Computed values

trigonal InSc$_{3}$Al$_{2}$N$_{6}$ [P3m1] / GGA-PBEsol / hole effective mass m$_{h}$* harmonically averaged over directions 0.623 m0
TiNbRu2 [P4/mmm] / GGA-PBE / density of states N(E) averaged over approximately E$_{F}$ ± 0.2 eV 0.757 states/eV per atom / ⟨v$_{F}$⟩ 3.505 10⁵ m/s